Formula & Space group & Method & Nearest O–Zr separation [Å] & Minimum Zr-Zr distance [Å] \\
\hline
Zr$_3$O & R$\bar{3}$c & rev-vdW-DF2 & 2.263 & 3.186 \\